{"compound": "B2 N1 P1", "space_group": "No. 156", "method": "PET-MAD-S 1.6 (machine-learned potential)", "shear modulus (Hill average) [GPa]": 162.3, "Young's modulus (Hill average) [GPa]": 392.5, "elastic constant C11 [GPa]": 396.9, "elastic constant C12 [GPa]": 135.5, "elastic constant C13 [GPa]": 79.79, "elastic constant C33 [GPa]": 667.4}
{"compound": "Si11 Sn1", "space_group": "No. 115", "method": "PBEsol", "shear modulus (Hill average) [GPa]": 55.97, "Young's modulus (Hill average) [GPa]": 138.4, "elastic constant C11 [GPa]": 171.3, "elastic constant C12 [GPa]": 32.88, "elastic constant C13 [GPa]": 58.98}
{"compound": "InGaSb2", "space_group": "P3m1", "method": "PET-OMAD-S (machine-learned potential)", "shear modulus (Hill average) [GPa]": 22.15, "Young's modulus (Hill average) [GPa]": 56.89, "elastic constant C11 [GPa]": 76.43, "elastic constant C12 [GPa]": 28.05, "elastic constant C13 [GPa]": 25.19, "elastic constant C33 [GPa]": 85.49}
{"compound": "Ba2 Nb1 O6 Zr1", "space_group": "No. 123", "method": "SevenNet-l3i5 (machine-learned potential)", "shear modulus (Hill average) [GPa]": 76.30, "Young's modulus (Hill average) [GPa]": 195.8, "elastic constant C11 [GPa]": 284.2, "elastic constant C12 [GPa]": 86.28, "elastic constant C13 [GPa]": 84.12, "elastic constant C33 [GPa]": 276.7}